DFT results

| compound | symmetry | case | functional | remark | result |
|---|---|---|---|---|---|
| ligand substitution in water (C$_{6}$H$_{4}$O$_{2}$²⁻ + [Al(H$_{2}$O)$_{6}$]³⁺ ⇌ [Al(C$_{6}$H$_{4}$O$_{2}$)(H$_{2}$O)$_{4}$]⁺ + 2 H$_{2}$O) | - | ligand, in any protonation state: catecholate | r²SCAN-D4/SMD//B3LYP-D4 with no outer waters | the same calculation in ωB97M-V/SMD missed its lab check; the method's mean absolute error on like measurements is 8.8 log units | decadic logarithm of the complexation constant at 25 °C 40.0 |
| F-substituted RuAl(100) (Al-terminated, one Al → F, site depth 2.8 Å) | - | - | rev-vdW-DF2 | - | F height above the topmost atoms of the clean surface -3.29 Å; distance of F from the ideal lattice position 0.48 Å; shortest F–Ru distance 2.27 Å; shortest F–Al distance 2.62 Å; F Bader charge -0.66 e; maximum host-atom displacement 0.12 Å |
| near-interface O vacancy with added NH, for a-HfO$_{2}$ on a-In$_{2}$O$_{3}$ | - | 0.0 Å deep in a-HfO$_{2}$, measured from interface 1 | HSE06 hybrid DFT | one site in one model; the glass itself may hold the carrier; the passivant doesn't stay bonded at the defect; includes a wider rearrangement of the stack; its depth differs with its charge; this method missed its lab check | thermodynamic charge-state transition energy (+4/+3) measured from the valence band top of amorphous In$_{2}$O$_{3}$ 1.17 eV; thermodynamic charge-state transition energy (+3/0) measured from the valence band top of amorphous In$_{2}$O$_{3}$ 1.66 eV |
| β-gallium sesquioxide | C2/m | S$_{O}$, charge +2, on the O site with 3 Ga at 1.84 to 1.94 Å, atom: S with 1 O at 1.69 Å and 3 Ga at 2.25 to 2.68 Å, part of the defect | r2SCAN meta-GGA | - | ground-state Bader charge of S -0.04 e |
| 180° domain wall parallel to (31$\bar{4}$0) in AgI (wurtzite, P6_3mc) | - | IDB* wall with one kink per 3.5 unit cells, moving by kink propagation | DFT (PBEsol) | not checked against measurements; a lower form on the path isn't counted | DW energy 16.7 mJ/m²; DW migration barrier (whole wall, one step) 21.1 mJ/m² |
| GaAs (gallium monoarsenide) | F$\bar{4}$3m | under uniaxial tension along [100], all other stress components relaxed | RPBE | the same calculation in r2SCAN missed its lab check | ideal tensile strength (first maximum of the true stress) 15.7 GPa |
| 3C-SiC (F-43m) with Bi on 0.926% of the Si sites (4.5×10²⁰ cm⁻³) | - | periodic array of neutral dopants, at the undoped r2SCAN lattice, no spin-orbit coupling | TASK on r²SCAN geometries | not checked against measurements | E$_{F}$ − E$_{C}$ 0.321 eV |
| α-aluminum(III) oxide | R$\bar{3}$c | C$_{O}$-N$_{O}$, charge +1, spin 1, about C1 symmetry, nucleus: Al with 5 O at 1.86 to 1.98 Å and 1 N at 1.96 Å, 2.76 Å from the atom with the most spin | DD-PBE0 on HSE06 geometries | the ground state is unsure | aluminum-27 nuclear quadrupole coupling eQV_zz/h 3.36 MHz; net spin within the atom's Voronoi cell 0.027 electrons |
| surface-bound SiI$_{4}$ on silicon-terminated CoSi$_{2}$(111) | - | - | rev-vdW-DF2 | this method missed its lab check | binding energy to the surface (negative if bound) -0.73 eV; formation energy relative to HI(g), SiH$_{4}$(g) and H$_{2}$(g) -3.39 eV |
| wurtzite AlN alloyed with Ca and Zr at 8.33% and 8.33% of the cation sites, respectively | - | (0001) growth plane, +2% biaxial strain, disorder represented by a single quasi-random Al$_{40}$Ca$_{4}$Zr$_{4}$N$_{48}$ supercell | r2SCAN meta-GGA | the same calculation in r2SCAN+rVV10 missed its lab check | ε$_{∞}$,⊥ 4.70; ε$_{zz}$^∞ (z ∥ c) 4.91 |
| PtSi (platinum monosilicide) | Pnma | (010)-oriented surface, axes: 5.7 × 3.6 × 6.0 Å | optB88-vdW//rev-vdW-DF2 | not checked against measurements | surface energy 1.52 J m⁻² |
| ZrO$_{2}$($\bar{1}$11) (monoclinic, hydroxylated, bridging OH at 4.5 nm⁻²) | - | F atom (in C2F3O2; bonded to C; one of 2 alike) of reacted CF3COOH (split into C2F3O2 (on Zr) and H (on O)), adsorbed at a surface density of 0.75 × 10¹⁴ per cm² | HSE06 ΔSCF on r²SCAN+rVV10 geometries | not checked against measurements; other products may be lower | F 1s CLS vs. C-bonded F in gas-phase CF$_{3}$COOH -1.05 eV |